First-principles data

crystal  symmetry  case  theory  remark  result
Pb-doped InAs (F-43m, 5.6×10²⁰ cm⁻³, 3.12% of In sites substituted)  -  ordered array of neutral impurities with -43m local symmetry, at the pure host's r2SCAN+rVV10 lattice parameters  r²SCAN  not checked against measurements  mean nearest-neighbor distance of Pb 2.767 Å; displacement of Pb from the lattice site 0.00 Å; mean nearest-neighbor distance of the replaced atom in the undoped host 2.634 Å
cubic Nb  Im-3m  Be solute  r²SCAN  this method missed its lab check on differences between solutes  equilibrium activation energy of diffusion by vacancies, from its most stable site 3.41 eV
amorphous mixed oxide of indium, gallium and zinc in the atomic proportions 10:1:1  -  In atom (bonded to 5 O at 2.03 to 2.22 Å), no defects, quench #6  LAK on r²SCAN geometries  such values missed their lab check, which had only other elements; a learned potential made the glass  quadrupole coupling C_Q of ¹¹⁵In 197 MHz
an O vacancy near the interface of nitrided SiO2 on 4H-SiC(11-20)  -  2.0 Å into the amorphous SiO2 from interface 1, at a site bonded to 2 Si  HSE  one site in one model; shallow levels aren't counted  stable charge across the gap of 4H-SiC 0.00 e
pre-reactive complex for the protonolysis reaction Ti(OH)3Br + H2O → Ti(OH)4 + HBr in the gas phase  -  multiplicity = 1  ωB97X-D3(BJ)  -  Ti-Br distance (bond that the reaction breaks) 2.43 Å; Ti-Br Mayer bond order (bond that the reaction breaks) 0.89; H-O distance (bond that the reaction breaks) 0.97 Å; H-O Mayer bond order (bond that the reaction breaks) 0.95; Ti-O distance (bond that the reaction forms) 2.39 Å; Ti-O Mayer bond order (bond that the reaction forms) 0.30
amorphous Ga-Zn mixed oxide with a molar Ga-to-Zn ratio of 2:1  -  Ga atom (with a share of the trapped electrons; neighbours O at 1.88, 1.99, 2.09 and 2.12 Å; nearest metal Ga at 2.52 Å; 2.5 Å from the defect) at interstitial H (charge -1; as a hydroxyl; nearest metals Ga at 2.4 Å, Ga at 2.5 Å, Ga at 2.6 Å, Ga at 2.8 Å and Zn at 3.0 Å)  r²SCAN  a learned potential made the glass; metals trap two of the electrons; includes a lasting rearrangement of the glass  gain of s electrons in the atom's sphere (relative to the same atom without the defect) 0.06
Si2N2O film on the Si(001) substrate  -  N atom (bonded to 4 Si at 1.84 to 1.88 Å; 1.8 Å from the defect's centre; 2.9 Å into the amorphous Si2N2O from the interface) at a Si dangling bond (backed by two N and one O) (charge +1; 3.6 Å into the amorphous Si2N2O from the interface) in a stack  HSE06 ΔSCF  atoms' shifts narrowly missed their lab check; one small model of the interface  core-level N 1s binding-energy shift (relative to the same atom without the defect) 2.04 eV
GaAs  -  vacancy-selenium pair (V_As–Se_As), total magnetic moment 0 μB for q = 0 and 1 μB for q = -1  HISS  one charge is never the lowest (negative U); the same atoms are lower as another defect; it has rearranged away from the named sites; such values missed their lab check  relaxation energy (charge 0, from the geometry of charge -1) 0.61 eV; relaxation energy (charge -1, from the geometry of charge 0) 0.94 eV
α-Al2O3  R-3c  Ge on Al's site next to N on O's site, charge +1, spin 1/2, about C1 symmetry, nucleus: Ge with 1 N at 1.85 Å and 5 O at 1.85 to 1.99 Å, part of the defect, 1.85 Å from the atom with the most spin  HSE  the isotropic part lacks core polarization  isotropic ⁷³Ge hyperfine coupling a 19.3 MHz; axial ⁷³Ge hyperfine coupling b (A∥ = a + 2b) 0.34 MHz
ZnSe  -  zinc vacancy (V_Zn), total magnetic moment 1 μB for q = +1 and 0 μB for q = 0  DD-r²SCAN  the same atoms are lower as another defect  mass-weighted displacement ΔQ between the charge states (+1/0) 3.94 amu^½ Å; largest displacement of an atom between the charge states (+1/0) 0.26 Å
amorphous mixed oxide of indium, gallium and zinc in the atomic proportions 3:1:1  -  In atom (bonded to 6 O; 3.04 Å from the defect) at interstitial H (charge -1; as a hydroxyl; nearest metals In at 2.6 Å, Zn at 2.8 Å, In at 2.8 Å, In at 2.9 Å and In at 3.0 Å)  LAK on r²SCAN geometries  such values missed their lab check, which had only other elements; a learned potential made the glass; it may ionize in a larger cell; metals trap two of the electrons, and in HSE06 such forms are almost never as stable as charge +1; includes a lasting rearrangement of the glass; the sign means little, as η is near 1  quadrupole coupling C_Q of ¹¹⁵In -129 MHz
amorphous Ga-Zn mixed oxide with a molar Ga-to-Zn ratio of 5:1  -  O atom (bonded to 3 Ga at 1.85 to 1.89 Å) (the 3rd highest in coupling of 4 such), no defects, quench #8  r²SCAN with semicore states  such values missed their lab check; a learned potential made the glass  quadrupole coupling C_Q of ¹⁷O 5.75 MHz
AlHCl* → AlH* + Cl* on the Al-terminated Ni2Al3(10-11) surface  -  -  harmonic transition-state theory on rev-vdW-DF2  this method missed its lab check on barriers  log10 of the forward rate constant in s⁻¹ (200 °C) 10.0; log10 of the forward rate constant in s⁻¹ (300 °C) 10.4; log10 of the forward rate constant in s⁻¹ (400 °C) 10.7; log10 of the backward rate constant in s⁻¹ (300 °C, per site at unit coverages) 7.8
a Ga dangling bond (backed by three N) near the interface of Al2SiO5 on GaN(0001)  -  0.9 Å into the GaN from interface 1, the Ga face, (0001), of GaN against Al2SiO5, total charge 0, reaction: among the atoms of Ga• + H2, a step that breaks H-H and forms Ga-H  r²SCAN  one path at one site in one model; the end was held apart, and is no minimum; not checked against measurements  reaction energy (final less initial state) 0.43 eV
gaseous InCl(NMe2)2  -  name: chlorobis(dimethylamido)indium  binary-encounter-Bethe (BEB) theory on G0W0 levels//ωB97X-D3(BJ)  not checked against measurements  electron-impact ionization rate coefficient (Maxwellian electrons, kT = 2 eV) 8.5e-16 m³/s; electron-impact ionization rate coefficient (Maxwellian electrons, kT = 3 eV) 5.9e-15 m³/s; electron-impact ionization rate coefficient (Maxwellian electrons, kT = 5 eV) 3.5e-14 m³/s; electron-impact ionization rate coefficient (Maxwellian electrons, kT = 10 eV) 1.8e-13 m³/s
sinoite (Si2N2O)  -  chromium-for-silicon substitution (Cr_Si), charge +1, spin 1/2, about C1 symmetry, nucleus: Si with 1 O at 1.61 Å and 3 N at 1.71 to 1.76 Å, 2.97 Å from the atom with the most spin  PBEsol on HSE06 geometries  the isotropic part lacks core polarization  isotropic ²⁹Si hyperfine coupling a -15.8 MHz; axial ²⁹Si hyperfine coupling b (A∥ = a + 2b) -1.45 MHz
the reaction N2H4* → 2 NH2* on Rh(100)  -  -  harmonic transition-state theory on r²SCAN+rVV10//rev-vdW-DF2  the same calculation in rev-vdW-DF2 missed its lab check on barriers  log10 of the forward rate constant in s⁻¹ (200 °C) 8.8; log10 of the forward rate constant in s⁻¹ (300 °C) 9.7; log10 of the forward rate constant in s⁻¹ (400 °C) 10.3; log10 of the backward rate constant in s⁻¹ (300 °C, per site at unit coverages) -8.5; log10 of the reaction probability per collision from the gas (300 °C) 0.0
Na2Si2O5 in the amorphous state  -  one H2 molecule  transition-state theory on r²SCAN+rVV10  not checked against measurements; a learned potential made the glass; uncertain by an order of magnitude or more; a real film may be far more permeable; in some cells the top is approximate, as no saddle converged, or one of the path's saddles is unconfirmed, so the barrier may be too low, or a lower path may be missing  log10 of the permeability in mol/(m s Pa) (dilute gas, 25 °C, median over 5 cells) -25.5; log10 of the permeability in mol/(m s Pa) (dilute gas, 200 °C, median over 5 cells) -21.0; log10 of the permeability in mol/(m s Pa) (dilute gas, 400 °C, median over 5 cells) -18.8
low-cristobalite SiO2(101) carrying 4.9 single silanol (≡Si–OH) sites per nm²  -  etch step (*NH)Si(CH3)3 + HCl(g) → *NH2 + SiCl(CH3)3(g) (HCl breaking the last Si-N back bond), in-plane cell area of 1.63 nm²  transition-state theory on r²SCAN+rVV10  this method missed its lab check on barriers; a higher saddle may lie on the way; the saddle covers only a later part of the step  log10 of the rate of crossing the barrier in s⁻¹ (from the gas at 1 Torr, per free site, 250 °C) -1.5; log10 of the rate of crossing the barrier in s⁻¹ (from the gas at 1 Torr, per free site, 600 °C) -0.2; log10 of the rate constant of crossing the barrier in s⁻¹ (from the adsorbed state, 25 °C) -6.2; log10 of the rate constant of crossing the barrier in s⁻¹ (from the adsorbed state, 250 °C) 1.9; log10 of the rate constant of crossing the barrier in s⁻¹ (from the adsorbed state, 600 °C) 6.2
antipolar orthorhombic (Pbca) Hf0.5Zr0.5O2 with Zn on 3.12% of the cation sites and compensating vacancies on 1.56% of the O sites  -  clamped to the polar phase's (111) plane at -2% biaxial strain, in its own lowest orientation, one quasi-random Zr16Hf15ZnO63 cell  r²SCAN+rVV10  -  volume per cation site 32.67 Å³; mean in-plane stress (positive if tensile) -6.7 GPa
4H-SiC(000-1) with a single hydrogen atom chemisorbed on each first-layer C atom  -  etch step (*Si)CH3 → *SiH + CH2(g) (CH2 leaving; once the site has reacted with 2 H2), in-plane cell area of 0.98 nm²  HSE06-D3(BJ)//r²SCAN+rVV10  on the hexagonally stacked one of this polytype's two terraces  theoretical gap of the thin slab with its surface states (before the step) 3.47 eV; highest occupied level of the slab (before the step, relative to vacuum) -4.69 eV; lowest unoccupied level of the slab (before the step, relative to vacuum) -1.22 eV
hexagonal V2AlC  P63/mmc  vacancy-assisted zinc migration, substituting for Al, as a complex with a vacant Al site  PBEsol on r²SCAN geometries  not checked against measurements; activation energies built on it missed their lab check  migration barrier (within the (001) plane) 0.79 eV; top of the highest hop in which the guest moves (above the lowest guest-vacancy pair) 0.70 eV
single Ga atom on free-standing monolayer 1H-MoSe2 with a V_MoSe3 vacancy complex (one Mo and three neighbouring Se, cut from the upper face)  -  at the highest point of the minimum-energy path through the sheet  r²SCAN+rVV10  -  height above the sheet's mid-plane -2.44 Å; Bader charge of Ga 0.43 e; Hirshfeld moment of Ga 0.14 μB; net spin moment 1 μB; shortest Ga-Se distance 2.80 Å; shortest Ga-Mo distance 3.02 Å
amorphous Ga-Zn mixed oxide with a molar Ga-to-Zn ratio of 1:5  -  O atom (bonded to 1 Ga and 2 Zn; 3.84 Å from the defect) at an O vacancy holding two H (charge +2; as one H on metal and a hydroxyl; the missing O was bonded to 2 Ga and 1 Zn; nearest metals Ga at 1.7 Å, Zn at 2.0 Å, Ga at 2.9 Å, Zn at 3.0 Å and Ga at 3.3 Å)  LAK on r²SCAN geometries  such values missed their lab check; a learned potential made the glass  quadrupole coupling C_Q of ¹⁷O 4.43 MHz
Al at the coincidence interface of Rh(111) with Ti(0001)  -  substituting on the most open Rh site, one solute atom per 1.00 nm², matched at 16:13 surface cells, rotated by 13.9°, Ti strained by 1.6% and 1.6%  r²SCAN  not checked against measurements; an idealized interface, with no sites tried inside the Ti  segregation energy from a substitutional site in bulk Rh (negative if bound) 0.93 eV
bare (10-10) face of GaN  -  Cl atom (in Cl3Si; bonded to Si, and to Ga of the surface) of reacted SiCl4 (split into Cl3Si (on Ga and N) and Cl (on Ga)), 1.01 nm⁻² coverage  HSE06 ΔSCF on r²SCAN+rVV10 geometries  not checked against measurements; other products may be lower  core-level Cl 2p3/2 binding-energy shift (relative to Cl bonded to Si in gaseous SiCl4) -1.32 eV
pristine rutile SnO2(110)  -  ligand transfer O* + COF2 → O-COF* + F*, which hands F to a top Sn atom (originally bonded to 5 O), cell area 1.29 nm²  r²SCAN+rVV10  sensitive to the slab's thickness  length of the new F-Sn bond in the product 1.92 Å; length of the new C-O bond in the product 1.29 Å
pre-reactive complex for the protonolysis reaction WO(CH3O)Cl3 + CH3OH → WO(CH3O)2Cl2 + HCl in the gas phase  -  multiplicity = 1  ωB97X-D3(BJ)  -  entropy at 298 K and 1 bar relative to the separated reactants -161.6 J/(mol K); total Hirshfeld charge on the first reactant's atoms -0.15 e
zinc-blende InP  F-43m  Si on In's site next to interstitial H, charge 0, C3v symmetry, local vibrational mode: the 7th highest of 7, 2-fold degenerate, in a phonon gap  r²SCAN  its lab check passed, but had no case like this  isotope shift of the harmonic wavenumber (³⁰Si in place of ²⁸Si at the defect's Si) -1.7 cm-1
atomic I adsorbed on Ni-terminated δ-Ni2Si(100) (axes b < a < c) precovered with 15.3 Si per nm²  -  1.05 nm² cell  rev-vdW-DF2  -  shortest bond from adsorbate I to surface Si 2.57 Å
amorphous mixed oxide of indium, gallium and zinc in the atomic proportions 4:1:1  -  O atom (bonded to 2 In and 2 Ga; 2.82 Å from the defect) at interstitial H (charge -1; as H on metal; nearest metals Zn at 1.8 Å, In at 1.8 Å, Zn at 3.2 Å, Ga at 3.4 Å and Ga at 3.7 Å)  LAK on r²SCAN geometries  such values missed their lab check; a learned potential made the glass; usually not the lowest form at this charge; includes a lasting rearrangement of the glass  quadrupole coupling C_Q of ¹⁷O -3.60 MHz
Zn-doped AlP (F-43m, 3.8×10²⁰ cm⁻³, 1.56% of Al sites substituted)  -  neutral dopants in a periodic supercell, undoped r2SCAN lattice parameters, without SOC  r²SCAN  the same calculation in HSE06 missed its lab check  optical effective mass (undoped host with as many holes in rigid bands) 0.627 m_e; unscreened plasma energy (undoped host with as many holes in rigid bands) 0.914 eV